{"formula": "NiMnTe3", "sg": "R-3", "xc": "DFT-r2SCAN", "partial DOS of Ni 3d states at E_F per eV and Ni atom": 0.72, "partial DOS of Mn 3d states at E_F per eV and Mn atom": 0.44, "partial DOS of Te 5s states at E_F per eV and Te atom": 0.026, "partial DOS of Te 5p states at E_F per eV and Te atom": 0.56}
{"formula": "Li3Au3Zn2", "sg": "Immm", "xc": "DFT-r2SCAN", "partial DOS of Au 5d states at E_F per eV and Au atom": 0.048, "partial DOS of Zn 3d states at E_F per eV and Zn atom": 0.004}
{"formula": "ordered Hf2Ge0.5Si0.5", "sg": "I422", "xc": "DFT-r2SCAN", "partial DOS of Hf 5d states at E_F per eV and Hf atom": 0.47, "partial DOS of Ge 4s states at E_F per eV and Ge atom": 0.013, "partial DOS of Ge 4p states at E_F per eV and Ge atom": 0.079, "partial DOS of Si 3p states at E_F per eV and Si atom": 0.093}
{"formula": "Ba3Sn2Bi3", "sg": "C2/m", "xc": "r2SCAN+rVV10", "partial DOS of Ba 5d states at E_F per eV and Ba atom": 0.26, "partial DOS of Sn 5s states at E_F per eV and Sn atom": 0.053, "partial DOS of Sn 5p states at E_F per eV and Sn atom": 0.53, "partial DOS of Bi 6s states at E_F per eV and Bi atom": 0.040, "partial DOS of Bi 6p states at E_F per eV and Bi atom": 0.57}
{"formula": "Nb6RuIr5", "sg": "C2/m", "xc": "DFT-r2SCAN", "partial DOS of Nb 4d states at E_F per eV and Nb atom": 0.94, "partial DOS of Ru 4d states at E_F per eV and Ru atom": 0.76, "partial DOS of Ir 5d states at E_F per eV and Ir atom": 0.44}
{"formula": "Ba3AsBr2", "sg": "Immm", "xc": "r2SCAN+rVV10", "partial DOS of Ba 5d states at E_F per eV and Ba atom": 0.63, "partial DOS of As 4s states at E_F per eV and As atom": 0.003, "partial DOS of As 4p states at E_F per eV and As atom": 0.056, "partial DOS of Br 4p states at E_F per eV and Br atom": 0.026}
{"formula": "La3AuN", "sg": "P4/mbm", "xc": "r2SCAN+rVV10", "partial DOS of La 5d states at E_F per eV and La atom": 0.89, "partial DOS of La 4f states at E_F per eV and La atom": 0.077, "partial DOS of Au 5d states at E_F per eV and Au atom": 0.12, "partial DOS of N 2p states at E_F per eV and N atom": 0.047}
{"formula": "Pt5GeSi", "sg": "P4/mmm", "xc": "DFT-r2SCAN", "partial DOS of Pt 5d states at E_F per eV and Pt atom": 0.13, "partial DOS of Ge 4s states at E_F per eV and Ge atom": 0.019, "partial DOS of Ge 4p states at E_F per eV and Ge atom": 0.10, "partial DOS of Si 3p states at E_F per eV and Si atom": 0.019}
{"formula": "Y3CoNi8", "sg": "R-3m", "xc": "DFT-r2SCAN", "partial DOS of Y 4d states at E_F per eV and Y atom": 0.42, "partial DOS of Co 3d states at E_F per eV and Co atom": 1.02, "partial DOS of Ni 3d states at E_F per eV and Ni atom": 0.92}
{"formula": "Ta3NbV8", "sg": "P3m1", "xc": "DFT-r2SCAN", "partial DOS of Ta 5d states at E_F per eV and Ta atom": 0.45, "partial DOS of Nb 4d states at E_F per eV and Nb atom": 0.37, "partial DOS of V 3d states at E_F per eV and V atom": 0.77}
{"formula": "ordered Ga0.7Al0.3", "sg": "P-1", "xc": "DFT-r2SCAN", "partial DOS of Ga 4s states at E_F per eV and Ga atom": 0.093, "partial DOS of Ga 4p states at E_F per eV and Ga atom": 0.23, "partial DOS of Al 3p states at E_F per eV and Al atom": 0.18}
{"formula": "La4CO3", "sg": "Cmmm", "xc": "DFT-r2SCAN", "partial DOS of La 5d states at E_F per eV and La atom": 0.49, "partial DOS of La 4f states at E_F per eV and La atom": 0.092, "partial DOS of C 2p states at E_F per eV and C atom": 0.10, "partial DOS of O 2p states at E_F per eV and O atom": 0.039}
{"formula": "LaCuZn", "sg": "P-62m", "xc": "DFT-r2SCAN", "partial DOS of La 5d states at E_F per eV and La atom": 1.34, "partial DOS of La 4f states at E_F per eV and La atom": 0.18, "partial DOS of Cu 3d states at E_F per eV and Cu atom": 0.094, "partial DOS of Zn 3d states at E_F per eV and Zn atom": 0.010}
{"formula": "Na2CrHf2Te6", "sg": "C2/m", "xc": "r2SCAN+rVV10", "partial DOS of Cr 3d states at E_F per eV and Cr atom": 0.27, "partial DOS of Hf 5d states at E_F per eV and Hf atom": 0.37, "partial DOS of Te 5s states at E_F per eV and Te atom": 0.004, "partial DOS of Te 5p states at E_F per eV and Te atom": 0.044}
{"formula": "TiV4Cr", "sg": "P21/m", "xc": "DFT-r2SCAN", "partial DOS of Ti 3d states at E_F per eV and Ti atom": 0.61, "partial DOS of V 3d states at E_F per eV and V atom": 0.67, "partial DOS of Cr 3d states at E_F per eV and Cr atom": 0.52}
{"formula": "Cs4RbCd3F12", "sg": "Im-3m", "xc": "DFT-r2SCAN", "partial DOS of Cd 4d states at E_F per eV and Cd atom": 0.33, "partial DOS of F 2p states at E_F per eV and F atom": 0.30}
{"formula": "Ir5Al", "sg": "Cmmm", "xc": "DFT-r2SCAN", "partial DOS of Ir 5d states at E_F per eV and Ir atom": 0.91, "partial DOS of Al 3p states at E_F per eV and Al atom": 0.10}
{"formula": "Ba3Zn3Al", "sg": "Cmcm", "xc": "DFT-r2SCAN", "partial DOS of Ba 5d states at E_F per eV and Ba atom": 0.73, "partial DOS of Zn 3d states at E_F per eV and Zn atom": 0.006, "partial DOS of Al 3p states at E_F per eV and Al atom": 0.45}
{"formula": "PrNi9In2", "sg": "P4/mbm", "xc": "DFT-r2SCAN", "partial DOS of Pr 5d states at E_F per eV and Pr atom": 0.35, "partial DOS of Ni 3d states at E_F per eV and Ni atom": 0.80, "partial DOS of In 5s states at E_F per eV and In atom": 0.061, "partial DOS of In 5p states at E_F per eV and In atom": 0.26}
{"formula": "MnCuZnGa", "sg": "F-43m", "xc": "DFT-r2SCAN", "partial DOS of Mn 3d states at E_F per eV and Mn atom": 0.72, "partial DOS of Cu 3d states at E_F per eV and Cu atom": 0.11, "partial DOS of Zn 3d states at E_F per eV and Zn atom": 0.012, "partial DOS of Ga 4s states at E_F per eV and Ga atom": 0.046, "partial DOS of Ga 4p states at E_F per eV and Ga atom": 0.32}
{"formula": "half-Heusler HoAuPb", "xc": "DFT-r2SCAN", "partial DOS of Ho 5d states at E_F per eV and Ho atom": 0.070, "partial DOS of Au 5d states at E_F per eV and Au atom": 0.005, "partial DOS of Pb 6s states at E_F per eV and Pb atom": 0.00, "partial DOS of Pb 6p states at E_F per eV and Pb atom": 0.021}
{"formula": "La6SiP2S3", "sg": "C2/m", "xc": "r2SCAN+rVV10", "partial DOS of La 5d states at E_F per eV and La atom": 0.46, "partial DOS of La 4f states at E_F per eV and La atom": 0.070, "partial DOS of Si 3p states at E_F per eV and Si atom": 0.18, "partial DOS of P 3p states at E_F per eV and P atom": 0.063, "partial DOS of S 3p states at E_F per eV and S atom": 0.050}
{"formula": "Zr8Cu", "sg": "I4/mmm", "xc": "DFT-r2SCAN", "partial DOS of Zr 4d states at E_F per eV and Zr atom": 1.16, "partial DOS of Cu 3d states at E_F per eV and Cu atom": 0.14}
{"formula": "Pa2MoSi2", "sg": "P4/mbm", "xc": "DFT-r2SCAN", "partial DOS of Pa 6d states at E_F per eV and Pa atom": 0.42, "partial DOS of Pa 5f states at E_F per eV and Pa atom": 1.28, "partial DOS of Mo 4d states at E_F per eV and Mo atom": 0.65, "partial DOS of Si 3p states at E_F per eV and Si atom": 0.10}